Computed values

gaseous Ta(NEt)Cl3 (name: trichloro(ethylimido)tantalum) was studied in G0W0@ωB97X-D3(BJ)//ωB97X-D3(BJ) (remark: not checked against measurements), where its binding energy of occupied level 7 counted down from the HOMO, degenerate levels counted once equals 14.0 eV, its binding energy of occupied level 8 counted down from the HOMO, degenerate levels counted once equals 14.2 eV, its binding energy of occupied level 9 counted down from the HOMO, degenerate levels counted once equals 15.6 eV, its binding energy of occupied level 10 counted down from the HOMO, degenerate levels counted once equals 16.2 eV, its binding energy of occupied level 11 counted down from the HOMO, degenerate levels counted once equals 19.9 eV and its binding energy of occupied level 12 counted down from the HOMO, degenerate levels counted once equals 23.2 eV.
An O atom (bonded to 1 In, 1 Ga and 1 Zn at 1.84 to 2.14 Å) in non-crystalline In–Ga–Zn oxide with [In]:[Ga]:[Zn] = 1:2:1 (quenched structure 7, no defects) was studied in LAK on r2SCAN geometries (remark: such values missed their lab check; a learned potential made the glass), where its ¹⁷O NMR quadrupolar coupling parameter C_Q equals 4.31 MHz.